First-principles data

| formula | space group | system | functional | density of states within about 0.4 eV of the Fermi level [states/eV per atom] |
|---|---|---|---|---|
| LaRh6Si3Sb | P-6m2 | Al substituting for Si, 1 in 9 | HSE06 | 0.280 |